DFT results

[r2SCAN+rVV10] NpBr2F (R3m): ΔEf = -2.71 eV atom⁻¹
[r²SCAN] Zn2SeS (P-4m2): ΔEf = -0.91 eV atom⁻¹
[r²SCAN] AgGa0.375Al0.625Se2 (I-42d), random alloy: ΔEf = -0.67 eV atom⁻¹
[r²SCAN] Hf5NbC6 (C2/m): ΔEf = -1.03 eV atom⁻¹
[r²SCAN] petedunnite (CaZnSi2O6) (C2/c): ΔEf = -2.87 eV atom⁻¹
[r²SCAN] Cu2Zn0.75Fe0.25SiS4 (Pmn21), random alloy: ΔEf = -0.65 eV atom⁻¹
[r²SCAN] Cu2CdSi0.125Ge0.875S4 (Pmn21), random alloy: ΔEf = -0.54 eV atom⁻¹
[r2SCAN+rVV10] Mn0.75Hg0.25Se (F-43m), random alloy: ΔEf = -0.73 eV atom⁻¹
[r²SCAN] Nb3Sn0.75Rh0.25 (Pm-3n), random alloy: ΔEf = -0.24 eV atom⁻¹
[r2SCAN+rVV10] MnPdTe2 (R3m): ΔEf = -0.37 eV atom⁻¹
[r2SCAN+U] Ga0.5Fe1.5O3 (R-3c), random alloy: ΔEf = -1.80 eV atom⁻¹
[r²SCAN] Hf3Ge1.5Si0.5 (P4/mbm), random alloy: ΔEf = -0.78 eV atom⁻¹